| crystal | space group | theory | ⟨dNN⟩ (Al site, 12-fold coordination) [angstrom] |
|---|---|---|---|
| Co2Ag3Al | P2/m, #10 | GGA-PBEsol | 2.671 |